wurtzite AlN (P63mc), C on N's site next to S on N's site, charge 0, atom: C with 4 Al at 1.87 to 1.89 Å, part of the defect by r²SCAN ΔSCF (remark: such values missed their lab check) -> C 1s core-level shift with respect to C_N in the -1 charge state 0.58 eV, initial-state term of ΔEB(C 1s) (reference: C on the N site, defect charge -1) 0.59 eV, final-state contribution to the C 1s core-level shift relative to C on the N site in charge state -1 -0.01 eV
perovskite-type BaZrO3 with 2 Gd and 1 vacancy, both on the Ba sublattice, per 8 formula units, zero-stress geometry, most favorable configuration found, SG Pmm2 by DFT-PBEsol (remark: not checked against measurements) -> softest optical mode frequency at Γ (39 atoms per cell, LO-TO splitting not included) 58 cm⁻¹, highest Γ-point optical phonon frequency (39-atom cell, without LO-TO splitting) 779 cm⁻¹
hydroxylated monoclinic HfO2(-111), with 2.3 terminal OH and 2.3 bridging OH per nm², C atom (bonded to O and S, and to O of the surface) of intact adsorbed COS, coverage 0.76 per nm² by r²SCAN ΔSCF on r²SCAN+rVV10 geometries (remark: its lab check passed, but had no case like this; at best metastable, as a reacted form is lower; less sure, as electrons probably drifted into a level that the hole pulls down) -> C 1s binding energy (referenced to the vacuum level of the adsorbate-free surface, calibrated to one measured line) 293.83 eV
anatase TiO2(001) hydroxylated to 4.7 terminal OH groups/nm², surface O atom (bonded to Ti, and to Ti of the adsorbate; level with the adsorbate-free surface's top heavy atom; one of 2 alike) beside the adsorbed product of the step O-H* + O-TiI3* → (O)2TiI2* + HI (earlier: TiI4 binds at O-H and loses I as HI), surface coverage 0.78 nm⁻² by r²SCAN on r²SCAN+rVV10 geometries (remark: the real surface's full reconstruction is left out; the product may have lower forms) -> Bader charge on O in the ground state -1.08 e, QTAIM charge of O in the presence of the core hole, including the hole's charge -0.69 e, max–min spread in initial-state O 1s chemical shifts among like atoms 0.06 eV
IGZO (R3m, rhombohedral), La_In center, ordered cell, neutral defect density 1e20 cm⁻³ by r²SCAN + T-matrix and Boltzmann transport (remark: this method missed its lab check; the real, disordered material conducts heat much less well) -> defect contribution to the mean phonon scattering rate at 1.5 THz 21 ns⁻¹, defect contribution to the mean phonon scattering rate at 2 THz 6.8 ns⁻¹
gas-phase dissociative electron attachment e⁻ + PdCl2(tmeda) → PdCl(tmeda)⁻ (rearranged) + Cl, tmeda: tetramethylethylenediamine by ωB97M-V//ωB97X-D3(BJ) (remark: not checked against measurements) -> thermochemical threshold at 0 K 2.39 eV
zinc blende SiGe (F-43m, cubic), Cr_Si center, an ordered alloy, charge 0, spin 1, about Td symmetry, nucleus: Cr with 4 Ge at 2.48 Å, part of the defect and with the most spin by DFT-HSE06 (remark: not checked against measurements; may be spin-contaminated) -> ⁵³Cr quadrupole coupling constant 0.00 MHz
reaction Al(iPr-amd)(CH3)2* → Al(CH3)2* + iPr-amd* on Al/Cu-terminated η2-CuAl(001) (axes b < c < a), iPr-amd: N,N'-diisopropylacetamidinate by optB88-vdW//rev-vdW-DF2 (remark: the same calculation in rev-vdW-DF2 missed its lab check) -> activation energy from the adsorbed reactant 0.17 eV, apparent activation barrier, referenced to the gas-phase reactant -1.33 eV
gas-phase ion-pair formation e⁻ + AsMe2(OSiMe3) → AsMe(OSiMe3)⁺ + CH3⁻ + e⁻ by ωB97M-V//ωB97X-D3(BJ) (remark: not checked against measurements) -> thermochemical threshold at 0 K 9.73 eV
monoclinic zirconium(IV) oxide (P2_1/c, monoclinic), H_i–Nb_Zr, charge 0, atom: Nb with 1 H at 1.71 Å and 7 O at 1.96 to 2.31 Å, part of the defect by PBEsol ΔSCF on r²SCAN geometries (remark: such values missed their lab check, which had only other elements) -> Nb 3d core-level shift with respect to Nb_Zr in the +1 charge state -1.10 eV
the gas-phase dissociation P(NCO)3 → P(NCO)2 + NCO by CCSD(T)//ωB97X-D3(BJ) (remark: not checked against measurements) -> dissociation energy at 0 K 3.68 eV
Li-Ta codoped zincblende AlN with 4.17% and 4.17% of the cations replaced, respectively, no applied stress, one SQS realization with cell contents Al44Li2Ta2N48 by DFT (LDA) (remark: not checked against measurements) -> cell parameter a 4.368 angstrom
(100) surface of MgO, initially bare, where 5.7 O per nm² are each replaced by 2 Cl, recoil ejection of Mg from the surface, single recoil event of 11.52 eV, Mg knocked outward at 0° to the surface normal, starting 1.42 Å below the highest atom, 6 Mg-Cl bonds to the substrate, 1.41 nm² supercell at 0 K by r²SCAN molecular dynamics -> ΔE_pot at 125.96 fs 9.58 eV
bare La2O3(0001) in its hexagonal polymorph, ordered monolayer of the carboxylic acid C19H38O2 (R-COOH → RCOO* + H*, R = octadecyl, H* on a surface anion), 2.99 molecules/nm², 2 per cell by BEEF-vdW on rev-vdW-DF2 geometries (remark: this kind of calculation missed its lab check; such changes were mostly too negative; includes a rearrangement of the surface) -> vacuum level shift ΔE_vac on coating, excluding band bending -0.79 eV
indium monophosphide, P_In–P_In, charge -1, spin 1/2, about C1 symmetry, nucleus: P with 3 In at 2.54 to 2.56 Å and 1 P at 2.70 Å, 2.7 Å from the atom with the most spin by DD-PBE0 on HSE06 geometries (remark: this charge is never the stable one) -> atomic spin population (Voronoi partitioning) 0.177 electrons
a-InGaZnO (In:Ga:Zn = 3:2:1), O atom (neighbours Ga at 1.97 Å (which has 5 O), In at 2.15 Å (6 O), Zn at 2.16 Å (4 O), Ga at 2.27 Å (5 O); 2.45 Å from the defect) at an O vacancy with one H 3.5 Å away (charge -1; as H on metal; the missing O was bonded to 1 Ga and 3 Zn; the metals nearest to the vacant site are Zn at 1.5 Å, Ga at 1.7 Å, Zn at 2.0 Å, In at 3.3 Å and Ga at 3.5 Å) by LAK ΔSCF on r²SCAN geometries (remark: not checked against measurements; a learned potential made the glass; metals trap two of the electrons, and in HSE06 such forms are almost never as stable as charge +1; without the cell's charged background, about 0.2 eV higher per unit of positive charge) -> O 1s core-level shift (CLS) from the mean O binding energy in the pristine film -0.01 eV
hafnium zirconate (P-1, triclinic), Fe_Zr center, alloy with ordered site occupancies by DD-RSH-CAM (remark: this charge state isn't settled) -> dNN(Fe–O) at q = -1 1.96 angstrom, off-center displacement of Fe (charge state -1) 0.12 angstrom, dNN(Fe–O) at q = -2 2.09 angstrom, off-center displacement of Fe (charge state -2) 0.07 angstrom, dNN(Fe–O) at q = -3 2.05 angstrom, off-center displacement of Fe (charge state -3) 0.08 angstrom
YAl3N4 (Cm, monoclinic), Er_Al center, ordered alloy, Wyckoff position 2a, coordinated by 4 N at an average distance of 1.96 Å by DFT-r2SCAN (remark: this charge state isn't settled) -> dNN(Er–N) at q = +1 2.17 angstrom, off-center displacement of Er (charge state +1) 0.05 angstrom
β-Si3N4(0001) with 6.0 NH2 and 6.0 NH per nm², band of the twist of NH2 bonded to Ru and Si (mixed with the rock of CH3 bonded to C; 2 modes per cell) at the reacting site after the step Ru(dmbd)(CO)3 → Ru(dmbd)(CO)2* + CO (dmbd = 2,3-dimethylbutadiene), 1.5 nm² cell by DFT-PBEsol (remark: not checked against measurements; the product may have lower forms) -> IR intensity per cell with the field normal to the surface 17 km/mol
gaseous Si(GeH3)Cl3, name: trichloro(germyl)silane by G0W0@ωB97X-D3(BJ)//ωB97X-D3(BJ) -> electron binding energy of occupied level 7, numbered downward from the highest with degenerate levels taken together 14.8 eV, electron binding energy of occupied level 8, numbered downward from the highest with degenerate levels taken together 17.4 eV, electron binding energy of occupied level 9, numbered downward from the highest with degenerate levels taken together 19.3 eV
a-InGaZnO (In:Ga:Zn = 1:3:2), Ga atom (bonded to 5 O; 3.81 Å from the defect) at an O vacancy holding two H (charge +2; as one H on metal and a hydroxyl; the missing O was bonded to 2 Ga and 2 Zn; nearest metals Zn at 1.5 Å, Ga at 1.9 Å, Zn at 2.2 Å, Ga at 2.3 Å and Ga at 3.3 Å) by DFT-r2SCAN (remark: such values missed their lab check; a learned potential made the glass) -> C_Q(⁷¹Ga) -20.4 MHz, asymmetry parameter η of the electric field gradient tensor 0.64
adsorbed H2 reacting with adsorbed F to give adsorbed HF and adsorbed H on Si-terminated HfSi(210) (axes b < c < a) by r²SCAN+rVV10//rev-vdW-DF2 (remark: the same calculation in rev-vdW-DF2 missed its lab check) -> activation energy relative to the separately adsorbed reactants 1.67 eV
amorphous indium gallium zinc oxide (In:Ga:Zn = 2:1:1 in atomic ratio) with interstitial oxygen, site where it relaxes to a peroxide ion in the 0 charge state, one O coordinated to In at 2.12 and 2.22 Å, the other to Zn at 2.01 Å and In at 2.16 Å, Fermi level at the CBM, relative to ½O2 by HSE06 (relaxed in HSE06) (remark: a learned potential made the glass; not checked against measurements, and a related check on crystals missed; one site in one model) -> ΔEf (charge -1) 0.60 eV, ΔEf (charge -2) -0.19 eV
otherwise H-covered Ge(001)-2×1, band of the umbrella of GeH3 bonded to Ge (2 modes per cell) at the reacting site after the step Ge2H6(g) → GeH3* + GeH3* (at the two atoms of one dimer (bare Ge and bare Ge)), 2.6 nm² cell by rev-vdW-DF2 (remark: not checked against measurements; the product may have lower forms) -> IR intensity per cell with the field normal to the surface 170 km/mol